{"compound": "Rb2Li2ThO4", "space_group": "C2/m", "method": "HSE06", "calculated minimum vertical band gap [eV]": 4.314}